Simulation summary

r2SCAN run on Ag₂VPO₆ [C2/m], at 8 GPa finished: longest P bond length in the first coordination shell = 1.538 angstrom, ΔV/V = -8.574 %